According to r²SCAN, ScAlO3 [P63/mmc] has a theoretical direct gap Eg^dir of 5.13 eV.

At the r2SCAN+rVV10 with HSE06 band edges level, F-43m ZnSe(110) on P63/mmc WSe2(0001) shows a barrier height for holes going from ZnSe to WSe2 of -0.975 eV and a barrier height for electrons going from WSe2 to ZnSe of -0.0489 eV.

At the r2SCAN+rVV10 with HSE06 band edges level, rhombohedral Al2O3 (11-23) grown on Ge2ON2 (110), coincidence cell 2 shows a barrier height for holes going from Al2O3 to Ge2ON2 of -0.831 eV and a barrier height for electrons going from Ge2ON2 to Al2O3 of 2.91 eV.

At the r2SCAN+rVV10 with HSE06 band edges level, a MoP (10-11) contact to AlInAs2 (100) [zincblende (110)] (remark: this method failed a lab check: a barrier's change between two metals on one substrate) shows a Schottky barrier height for electrons of 0.605 eV and a Schottky barrier height for holes of 0.793 eV.

According to HSE06 + spin-orbit coupling, Ge/In0.3125Ga0.6875As0.625P0.375, strained to GaAs (110) (remark: this method failed a lab check: barrier for electrons) has a barrier height for electrons going from Ge to In0.3125Ga0.6875As0.625P0.375 of 0.00649 eV.

At the r2SCAN+rVV10 with HSE06 band edges level, CuInSe2 (103) grown on Cu2CdGeSe4 (103) shows a barrier height for holes going from CuInSe2 to Cu2CdGeSe4 of -0.0315 eV and a barrier height for electrons going from Cu2CdGeSe4 to CuInSe2 of -0.118 eV.

At the HSE06 + spin-orbit coupling level, In0.75Ga0.25As0.6875P0.3125/Al0.625In0.375As, strained to InP (001) shows a barrier height for electrons going from In0.75Ga0.25As0.6875P0.3125 to Al0.625In0.375As of 0.668 eV, a barrier height for holes going from In0.75Ga0.25As0.6875P0.3125 to Al0.625In0.375As of 0.186 eV, a theoretical band gap of In0.75Ga0.25As0.6875P0.3125 of 0.756 eV and a theoretical band gap of Al0.625In0.375As of 1.61 eV.

At the r2SCAN+rVV10 with HSE06 band edges level, the Al2O3 (11−20) (corundum structure)/TiAl (101) interface shows a Schottky barrier height for electrons of 3.03 eV.

According to r2SCAN+rVV10, V3Sn (110) on a SrTiO3 (110) substrate has a shortest interatomic distance across the interface of 1.84 Å and an interface dipole of -0.0844 eV.

At the r2SCAN+rVV10 level, Ta2C (0001) on a HfTe2 (0001) substrate, coincidence cell 2 shows a work of separation (WoS) of 1.56 J/m^2, a shortest interatomic distance across the interface of 2.77 Å and a Φ(Ta2C) − Φ(HfTe2) of 0.215 eV.

At the r2SCAN+rVV10 level, P-62m Pd2Si(0001) on Pbam Ca2SnO4(010) (remark: this method failed a lab check: work of separation) shows a work of separation (WoS) of 2.02 J/m^2.

According to r2SCAN+rVV10 with HSE06 band edges, SnS2 (0001) grown on GeSb2Te4 (0001) has a barrier height for holes going from SnS2 to GeSb2Te4 of -2.17 eV and a barrier height for electrons going from GeSb2Te4 to SnS2 of -0.118 eV.

According to r2SCAN+rVV10 with HSE06 band edges, SrF2 (111) grown on PbS (111) has a barrier height for holes going from SrF2 to PbS of -5.44 eV and a barrier height for electrons going from PbS to SrF2 of 3.19 eV.

At the r2SCAN+rVV10 with HSE06 band edges level, monolayer WTeS stacked on monolayer MoSeTe (remark: this method failed a lab check: barrier for holes) shows a barrier height for holes going from MoSeTe to WTeS of 0.951 eV.

At the r2SCAN+rVV10 level, Ir (111) on a Fe3Al2Si4 (010) substrate shows a work of separation (WoS) of 4.79 J/m^2, a shortest interatomic distance across the interface of 2.34 Å and a Φ(Ir) − Φ(Fe3Al2Si4) of 0.501 eV.

According to r2SCAN+rVV10, MgF2 (101) on a PbSb2O6 (11-20) substrate has a work of separation (WoS) of 0.848 J/m^2, a shortest interatomic distance across the interface of 2.01 Å and an interface dipole of 0.442 eV.